DFT results

trigonal Hf<sub>3</sub>Pt<sub>2</sub>NiAl<sub>3</sub> (space group P31m) by AM05 → density of states within about 0.4 eV of the Fermi level 0.385 states/eV per atom
monoclinic ScInGaN<sub>3</sub> (space group Cc) by DFT (r2SCAN) → lattice constant a 10.29 Å, lattice constant b 5.926 Å, lattice constant c 5.372 Å
orthorhombic MnCr<sub>2</sub>TaO<sub>8</sub> (space group Cmmm), (010) face, 9.6 Å film by DFT (r2SCAN) (remark: not the ground state) → density of states within about 0.2 eV of the Fermi level 0.316 states/eV per atom, spin polarisation near the Fermi level 100 %, largest spin moment on one atom 2.878 μB
4H-SiC, S on the C site (S<sub>C</sub>) (site 1 of 2), 1 in 16 by hybrid DFT (HSE06) (remark: doubtful: it includes the strain energy of another functional's geometry) → substitution energy 2.96 eV
Pb3Sn3S4Se2 (space group P-1), Au substituting for Sn (next to 3 S and 3 Se), 1 in 9 by hybrid DFT (HSE06) → calculated gap between filled and empty levels 0.000 eV
hexagonal Ti<sub>4</sub>InC<sub>2</sub>P (space group P-6m2) by vdW-DF3-opt1 → density of states within about 0.4 eV of the Fermi level 0.507 states/eV per atom
monoclinic BaWN<sub>3</sub> (space group C2/m) by DFT (r2SCAN) → calculated smallest direct gap 1.469 eV
trigonal Ga<sub>3</sub>BN<sub>2</sub>P<sub>2</sub> (space group P3m1), (11-20) face, 6.7 Å film by DFT (PBEsol) → electron affinity 4.11 eV
rhombohedral Y<sub>3</sub>BiO<sub>6</sub> (space group R-3), La on the Y site (La<sub>Y</sub>), 1 in 12 by SevenNet-0 (machine-learned potential) → substitution energy 0.19 eV
hexagonal Hf<sub>3</sub>RhCoCuAl<sub>3</sub> (space group P-6), neutral Co on the Al site (Co<sub>Al</sub>), 27-atom cell, from the pure elements by DFT (PBEsol) → formation energy 1.24 eV
tetragonal La<sub>4</sub>Ni<sub>6</sub>Pt<sub>2</sub>SiGe<sub>7</sub> (space group I-42m) by HISS → density of states within about 0.4 eV of the Fermi level 0.403 states/eV per atom, energy of mixing from La2Ni3PtGe4 and La2Ni3PtSi4 in the P-4m2 structure 1.921 meV/atom
ordered Cd<sub>0.5</sub>Hg<sub>0.5</sub>S, (100)-oriented slab, about 10 Å thick ({110} on the underlying cubic axes), with Te for the outermost S by TASK → electron affinity 3.59 eV
orthorhombic NaIn<sub>2</sub>I<sub>3</sub> (space group Immm) by DFT (PBEsol) → bulk modulus 18 GPa
orthorhombic Ag<sub>2</sub>SbTe<sub>2</sub>Se (space group Cmc2<sub>1</sub>), (110) face, 12.4 Å film by TM (remark: doubtful: it includes the strain energy of another functional's geometry) → surface energy 0.23 J/m2
rhombohedral PuO (space group R-3m) by DFT (r2SCAN) (remark: doubtful: it relaxed to a cell whose proportions differ from the given one's by over 8%) → density of states within about 0.4 eV of the Fermi level 0.576 states/eV per atom, largest spin moment on one atom 4.552 μB
hexagonal MgYAu<sub>2</sub> (space group P6<sub>3</sub>/mmc), Li on the Mg site (Li<sub>Mg</sub>), 1 in 8 by r2SCAN+SOC → density of states within about 0.4 eV of the Fermi level 0.497 states/eV per atom
Fe2CoNi4 (space group I4/mmm) by MACE-MPA-0 (machine-learned potential) → formation energy 0.00 eV/atom
hexagonal Mg<sub>3</sub>La (space group P6<sub>3</sub>/mmc), (0001) face, 7.9 Å film by DFT (PBEsol) → work function 3.29 eV
TiSe2 (space group Fd-3m), (001) surface, 5.0 Å film by optB88-vdW → electron affinity 5.27 eV
rhombohedral Ga<sub>5</sub>AlN<sub>4</sub>P<sub>2</sub> (space group R3) by hybrid DFT (HSE06) → lattice constant a 5.874 Å, lattice constant c 16.73 Å
MgCuZn2Se4 (space group I-42m), (100) surface, 11.2 Å film by r2SCAN+D3(BJ) → electron affinity 3.84 eV
TiNbWAl (space group F-43m) by DFT (PBEsol) → density of states within about 0.2 eV of the Fermi level 0.328 states/eV per atom, mean Fermi velocity 2.009 10⁵ m/s, shear modulus (Hill average) 58.74 GPa, Young's modulus (Hill average) 159.3 GPa, elastic constant C11 230.5 GPa, elastic constant C12 161.0 GPa
monoclinic Ba<sub>2</sub>SiO<sub>2</sub>S<sub>2</sub> (space group P2<sub>1</sub>/m), (010) face, 15.1 Å film by HSE12s → electron affinity 1.74 eV
orthorhombic Sn<sub>2</sub>PO<sub>4</sub>Cl (space group Ama2), S on the O site (S<sub>O</sub>) (site 3 of 3), 1 in 24 by hybrid DFT (HSE06) → lattice constant a 14.69 Å, lattice constant b 8.975 Å, lattice constant c 4.880 Å, mean distance from the doped site to its nearest neighbour 2.037 Å, change in volume per atom 9.659 %